DFT results

## the gas-phase ion-pair formation e⁻ + AlCl3(SMe2) → AlCl2(SMe2)⁺ + Cl⁻ + e⁻
r2SCAN-D4//ωB97X-D3(BJ) results
remark: not checked against measurements
reaction threshold energy from thermochemistry at 0 K: 7.67 eV

## dissociative electron attachment to gas-phase Rh(PH3) giving Rh⁻ + PH3
CCSD(T)//ωB97X-D3(BJ) results
remark: not checked against measurements; an atom's spin-orbit lowering may be too small
reaction threshold energy from thermochemistry at 0 K: 0.70 eV

## Hf(OH)2⁻ + Cl dissociation channel of electron attachment to an isolated HfCl(OH)2 molecule
PBE0-D3(BJ)//ωB97X-D3(BJ) results
remark: not checked against measurements
reaction threshold energy from thermochemistry at 0 K: 5.00 eV

## the gas-phase dissociative electron attachment e⁻ + RuH2Cl2 → RuH2Cl + Cl⁻
r2SCAN-D4//ωB97X-D3(BJ) results
remark: not checked against measurements; a species has a lower, rearranged form
reaction threshold energy from thermochemistry at 0 K: 0.49 eV

## the gas-phase dissociative electron attachment e⁻ + CoCl2 → CoCl + Cl⁻
CCSD(T)//ωB97X-D3(BJ) results
remark: not checked against measurements; spin-contaminated
reaction threshold energy from thermochemistry at 0 K: 0.90 eV

## the gas-phase ion-pair formation e⁻ + IrI2 → IrI⁺ + I⁻ + e⁻
r2SCAN-D4//ωB97X-D3(BJ) results
remark: not checked against measurements
reaction threshold energy from thermochemistry at 0 K: 8.49 eV

## the gas-phase dissociative ionization e⁻ + SnF2Br → SnFBr⁺ + F + 2 e⁻
r2SCAN-D4//ωB97X-D3(BJ) results
remark: not checked against measurements
reaction threshold energy from thermochemistry at 0 K: 12.99 eV

## the gas-phase dissociative ionization e⁻ + (SiMeCl2)2 → CH3SiClSiCl2CH3 + Cl⁺ + 2 e⁻, parent molecule: 1,1,2,2-tetrachloro-1,2-dimethyldisilane
PBE0-D3(BJ)//ωB97X-D3(BJ) results
remark: not checked against measurements
reaction threshold energy from thermochemistry at 0 K: 17.59 eV